First-principles data

| crystal | space group | method | remark | formation energy [eV per atom] | expt. |
|---|---|---|---|---|---|
| ordered Ni2Ge0.5Si0.5 | Pmn2_1 | r2SCAN | doubtful: it includes the strain energy of another functional's geometry | -0.38 | - |
| ordered In0.5Ga0.5AlSe0.5S2.5 | Pm | PBEsol | - | -0.76 | - |
| Ru3Rh | Cmcm | PET-OMAD-S (machine-learned potential) | - | 0.02 | - |
| TaTiGe2Si2 | C2 | PET-MAD-S 1.6 (machine-learned potential) | - | -0.40 | - |
| Pd3PtSi4 | Cmc2_1 | r2SCAN | - | -0.57 | - |
| Ni3Sb | Pmmn | PET-OMat-S (machine-learned potential) | - | -0.13 | formation enthalpy = -75.3 kJ/mol (δ) |
| TaTiSi4 | Pmma | LDA | - | -0.51 | - |
| Sn2VS2Se4 | C2/m | PET-OMat-S (machine-learned potential) | doubtful: it includes the strain energy of another functional's geometry | -0.39 | - |
| SnBaS2 | P2_1/c | PET-OMat-S (machine-learned potential) | - | -1.31 | - |
| NiPdB | Pmn2_1 | PBE | - | -0.15 | - |
| ordered In0.8Al0.2P0.2As0.8 | Imm2 | r2SCAN | - | -0.43 | - |
| CsKB6H6 | F-43m | PBEsol | - | -0.29 | - |
| LiAgF2 | P63/mmc | PBEsol | - | -1.93 | - |
| Hf3CN2 | P-3m1 | PBE | doubtful: it includes the strain energy of another functional's geometry | -1.64 | - |
| Hf3AsPS3 | P-6 | PET-OMAD-S (machine-learned potential) | - | -1.18 | - |
| In2GaAl2As5 | Cm | PBEsol | - | -0.30 | - |
| RuCS | Pmn2_1 | PBE | - | 0.32 | - |
| PtPd3Ge4 | Pm | PBE | - | -0.47 | - |
| In3GaAlPAs4 | Cm | r2SCAN | - | -0.44 | - |
| TiGeSi2N4O2 | P1 | optB86b-vdW | - | -1.48 | - |
| Na3As-type trisodium antimonide | - | MS2 | - | -0.45 | formation enthalpy = -219.5 kJ/mol (298 K) |
| thorium digermanide | Cmmm | r2SCAN+D3(BJ)-ATM | doubtful: it includes the strain energy of another functional's geometry | -0.69 | - |
| 1H-AlCaSi | - | PBE | - | -0.38 | - |
| ordered FeSn0.5Si0.5 | P-6m2 | LDA | doubtful: it includes the strain energy of another functional's geometry | -0.12 | - |